Simulation summary

- am-Al<sub>2</sub>O<sub>3</sub> with a surface OH concentration of 7.2 per nm², surface Al atom (bonded to 4 O, and to N of the adsorbate; 1.7 Å below the adsorbate-free surface's top heavy atom) beside intact adsorbed SiH2(NEt2)2, at a coverage of 0.45/nm²: PBEsol ΔSCF on r²SCAN+rVV10 geometries (remark: its lab check passed, but had no case like this; one small patch, and a learned potential made the glass; the surface is metastable, as it has a lower form; its calibration, in a metal, may not carry over) core-level Al 2p3/2 binding energy (from the vacuum level of the adsorbate-free surface, calibrated to one measured line) 79.49 eV
- clean (111) surface of aluminum, surface Al atom (bonded to 9 Al, and to C of the adsorbate; 0.2 Å above the adsorbate-free surface's top heavy atom; one of 2 alike) beside intact adsorbed CF2, at a coverage of 0.91/nm²: RPBE ΔSCF on r²SCAN+rVV10 geometries (remark: its lab check passed, but had no case like this; at best metastable, as a reacted form is lower) core-level Al 2p3/2 binding energy (from the Fermi level, calibrated to one measured line) 72.61 eV, core-level Al 2p3/2 binding-energy shift (relative to the substrate's own line) -0.03 eV